According to r²SCAN+rVV10, InPbSeI (space group No. 160) has a mean Bader charge on lead atoms of 0.93 e, a mean Bader charge on indium atoms of 0.62 e, a mean Bader charge on selenium atoms of -0.98 e and a mean Bader charge on iodine atoms of -0.57 e. According to r²SCAN, SnCu5Sc12 (space group No. 71) has a mean atomic volume of 20.6 Å³/atom. According to HSE, Rb3KNp2Te6 (space group C2/m) has a calculated bandgap of 1.03 eV. According to r²SCAN, CuMgY2 (space group No. 63) has a N_4d(EF) of Y in states/(eV·Y atom) of 1.21 and a N_3d(EF) of Cu in states/(eV·Cu atom) of 0.099. At the r²SCAN level, Li4ScSbO6 (space group C2) shows a Vzz at the Sc nucleus of 1.72 ×10²¹ V/m², a (Vxx − Vyy)/Vzz at the Sc site of 0.13, an absolute value of the nuclear quadrupole coupling constant of scandium of 9.14 MHz, a highest zero-field quadrupole resonance frequency of the Sc nuclei of 1.96 MHz, a Vzz at the Sb nucleus of -1.25 ×10²¹ V/m² and a (Vxx − Vyy)/Vzz at the Sb site of 0.71. At the r²SCAN level, IrBiP (space group P21/c) shows a pressure coefficient of the band gap dE_g/dP of 20.0 meV/GPa, a calculated slope of Eg versus the natural logarithm of volume of -2.83 eV, a calculated direct band gap deformation potential ∂Eg,dir/∂ln V of -2.56 eV and a B of 141 GPa. According to r²SCAN+rVV10, PdCsHBr6 (space group No. 2) has an electron mass 3° off the c-axis of 0.24 m_0, an effective mass of electrons at an angle of 21° to the normal of the (100) plane of 1.4 m_0 and a conduction-band effective mass at 9° from [1−10] of 3.2 m_0. According to r²SCAN, Mg3Rh2Au (space group P4/mmm) has a N_4d(EF) of Rh in states/(eV·Rh atom) of 0.42 and a N_5d(EF) of Au in states/(eV·Au atom) of 0.033. At the r²SCAN level, Pd8Nb2Ge (space group No. 71) shows a closest Pd–Ge contact distance of 2.36 angstrom, a nearest-neighbour spacing d(Pd–Pd) of 2.67 angstrom and a closest Nb–Pd contact distance of 2.74 angstrom. At the r²SCAN level, Pd2AcLiGe2 (space group No. 164) shows an interband part of Im ε(ω) at a photon energy of 3 eV of 7.2 and an interband part of Im ε(ω) at a photon energy of 5 eV of 6.8. According to r²SCAN, ordered SrGa2.5Al1.5 (space group No. 115) has a resistivity × MFP, worst axis of 84.6 ×10⁻¹⁶ Ω m². At the r²SCAN level, NASICON-type Ti4SnP6O24 shows a conduction-band density-of-states effective mass of 22 m_0, a CB effective density of states at 300 K of 2.5e+21 cm^-3, an energy separation to the next conduction band of 0.00 eV, a mh* of 7.3 m_0, a hole DOS effective mass of 4.6 m_0 and an effective density of states in the valence band at 300 K of 2.5e+20 cm^-3. According to r²SCAN+U+rVV10, InCoKCl6 (space group No. 5) has a hole effective mass along the b axis of 5.7 m_0 and a hole effective mass at 2 degrees from the crystallographic a direction of 14 m_0. At the r²SCAN level, Zr2IrPt (space group Pmc21) shows an interband part of Im ε(ω) at a photon energy of 0.5 eV of 63, an interband part of Im ε(ω) at a photon energy of 0.75 eV of 41, an interband part of Im ε(ω) at a photon energy of 1 eV of 32, an interband part of Im ε(ω) at a photon energy of 1.25 eV of 22, an interband part of Im ε(ω) at a photon energy of 1.5 eV of 19 and an interband part of Im ε(ω) at a photon energy of 2 eV of 19. At the r²SCAN level, V2MgAg2BaO8 (space group No. 147) shows a formation enthalpy of -2.35 eV/atom. At the r²SCAN level, PuU2LiS4 (space group No. 10) shows a density of states at the Fermi level with spin-orbit coupling of 0.72 per eV per atom.